G₀W₀@r2SCAN + r2SCAN relaxation energies predicts that an interstitial Ti atom (Ti$_\text{i}$) in monoclinic zirconia (space group P2$_1$/c) (remark: a lower state may be missing; less sure for a partly filled d or f shell; the host's gap may be too narrow; not converged with the cell's size; not checked against measurements) has an ε(+3/+2) − E$_v$ of 3.17 eV and an ε(+2/+1) − E$_v$ of 4.08 eV. r2SCAN-D4//ωB97X-D3(BJ) gives gaseous ZrCp (name: (cyclopentadienyl)zirconium) (remark: the doublet is spin-contaminated, so the true gap may differ much; a ground state's spin is unsure) an E$_{elec}$(S = 1/2) − E$_{elec}$(S = 3/2) of 0.22 eV. r2SCAN on HSE06 geometries predicts that an Au-on-Si substitution (AuSi) in α-quartz silica (space group P3$_2$21) (charge -2, spin 1/2, about C1 symmetry, nucleus: O with 2 Si at 1.59 to 1.64 Å, 4.73 Å from the atom with the most spin) has a ¹⁷O quadrupole coupling constant of -5.08 MHz and a local spin population from Voronoi analysis of 0.007 electrons. B2GP-PLYP-D3(BJ)//ωB97X-D3(BJ) gives gaseous CH2 (name: methylene) (remark: not checked against measurements) an ionisation energy (vertical) of 10.29 eV, a VEA of 0.08 eV and a VDE of the anion of 0.90 eV. RPBE on r2SCAN geometries predicts that Ir on Ti's site in amorphous Ti38B25N37 (mean over sites) (remark: not checked against measurements; a learned potential made the glass; sites were chosen for an easy hop of the host's atom) has a barrier to jump into a neighbouring Ti vacancy of 1.80 eV. r2SCAN+rVV10 gives iPrOH adsorbed on bare W(110) (coverage 0.88 per nm², intact) a q$_{ads}$ (Bader, net) of 0.00 e and a work function change upon adsorption of -1.10 eV. r2SCAN gives an In atom (bonded to 5 O; 3.51 Å from the defect) at an O vacancy holding one H (charge +1; as H on metal; the missing O was bonded to 3 In; nearest metals In at 1.8 Å, In at 2.1 Å, In at 3.5 Å, In at 3.6 Å and In at 3.6 Å) in amorphous In-Zn-O with In:Zn = 2:1 (remark: not checked against measurements; a learned potential made the glass; includes a lasting rearrangement of the glass; without the cell's charged background, about 0.2 eV higher per unit of positive charge; with the core hole its sign may differ) an initial-state In 1s binding energy relative to the average for indium in the defect-free film of 0.09 eV and a defect-induced initial-state shift in the In 1s binding energy of the same atom of 0.47 eV. PBE0-D3(BJ)//ωB97X-D3(BJ) predicts that the reaction TeOF$_3$(g) + e⁻ → TeOF$_2$⁺(g) + F⁻(g) + e⁻ (remark: not checked against measurements) has a thermochemical reaction threshold ΔE(0 K) of 9.64 eV. LAK on r2SCAN geometries predicts that an O atom (bonded to 4 In; 3.35 Å from the defect) (the higher in coupling of 2 such) at an O vacancy holding one H (charge -1; as H on metal; the missing O was bonded to 3 In; nearest metals In at 1.9 Å, In at 2.0 Å, In at 2.4 Å, In at 2.7 Å and Zn at 4.0 Å) in amorphous In-Zn oxide (In:Zn = 5:1) (remark: such values missed their lab check; a learned potential made the glass; the structure isn't a minimum in HSE06; it may ionize in a larger cell; metals trap two of the electrons, and in HSE06 such forms are almost never as stable as charge +1) has a ¹⁷O NMR quadrupolar coupling parameter C_Q of 2.69 MHz. r2SCAN on r2SCAN+rVV10 geometries gives a surface O atom (bonded to H, and to C of the adsorbate; donating an H bond to O; 1.1 Å below the adsorbate-free surface's top heavy atom) beside reacted C2H2 (turned into C2H3O (with OH from the slab, on Al)) on a-Al$_2$O$_3$ functionalized with OH at 7.2 groups/nm² (θ = 0.90 nm⁻²) (remark: one small patch, and a learned potential made the glass; the surface is metastable, as it has a lower form; other products may be lower) a ground-state Bader charge of O of -1.26 e and a net Bader charge of the core-ionized oxygen atom, core-hole charge included of -0.82 e. a collision-limit estimate on CCSD(T)//PBE0-D3(BJ) gives the gas-phase reaction W(C6H6)(CO)3 → W(C6H6)(CO)2 + CO (remark: not checked against measurements; a ground state's spin is unsure) a log10 of an upper bound on the high-pressure rate constant in s⁻¹ at 200 °C of -8.1, a log10 of an upper bound on the high-pressure rate constant in s⁻¹ at 300 °C of -3.5 and a log10 of an upper bound on the high-pressure rate constant in s⁻¹ at 400 °C of -0.3. HSE06 on r2SCAN geometries predicts that a Ga atom (bonded to 5 O; 2.69 Å from the defect) at an O vacancy (charge +2; the missing O was bonded to 1 Ga and 2 Zn; nearest metals Zn at 2.2 Å, Zn at 2.4 Å, Ga at 2.5 Å, Ga at 2.7 Å and Ga at 2.7 Å) in amorphous InGaZnO4 (cooled at 270 K/ps) (remark: such values missed their lab check; a learned potential made the glass; includes a lasting rearrangement of the glass) has a ⁷¹Ga quadrupole coupling C_Q (eQV_zz/h) of 16.9 MHz. r2SCAN+rVV10 predicts that the Mo/o-Hf$_{0.5}$Zr$_{0.5}$O$_2$/Mo stack in short circuit ((001)-oriented Pca2_1 film, (110)-oriented metal) (8 cation planes thick, ordered alloy, bcc Mo strained to fit the film, abrupt single-domain model, polarization counted from cubic fluorite, with 1/2 O removed for each outermost cation at its top interface) (remark: not checked against measurements) has a ΔΦ$_{Bn}$ (mean of top and bottom interfaces, up minus down polarization) of -0.19 eV, a [E(P↑) − E(P↓)]/A of 0.17 J m⁻² and a bias V$_{TE}$ on the top electrode for degenerate ±P states (linear approximation) of -0.17 V. HSE06 at r2SCAN's lattice gives the complex formed by a substitutional Te dopant and an interstitial H atom (Te$_\text{Si}$–H$_\text{i}$) in silicon-I (+1 charge state, C_3v configuration) a bond length r(H–Si) at the defect centre (64-site cell, one-point Brillouin-zone sampling) of 1.531 angstrom. transition-state theory on r2SCAN+rVV10 gives the reaction N-Hf(NEtMe)3* + NH3 → N-Hf(NH2)(NEtMe)2* + HNEtMe (co-reactant's ligand exchange; following N-H* + Hf(NEtMe)4 → N-Hf(NEtMe)3* + HNEtMe; the grafted Hf is bonded to one NH and one NH2 of the surface) on (0001) surface of β-Si$_3$N$_4$ covered by 6.0 NH$_2$ and 6.0 NH per nm² (surface cell area 1.50 nm²) (remark: this method missed its lab check on barriers) a log k (base 10, s⁻¹) referenced to the adsorbed state, T = 300 °C of 5.8 and a log k (base 10, s⁻¹) referenced to the adsorbed state, T = 400 °C of 6.9. DLPNO-CCSD(T)/CBS//B3LYP-D4 plus ωB97M-V/SMD solvation gives Si-O bond cleavage in Si(OH)$_3$-OH by HF$_2$⁻ in aqueous solution (extra explicit waters: 3, etchant: 1 M, mechanism: associative) (remark: this method missed its lab check; the change with temperature is unreliable) a log10(k$_{Eyring}$/s⁻¹) per bond at 80 °C with 1 mol/L etchant of 2.8.